Calculated properties

Task: estimate the PBE result for In2GaAlAs4 (space group Pm).
Answer: avg. NN distance at the As site (4 neighbors) 2.583 Å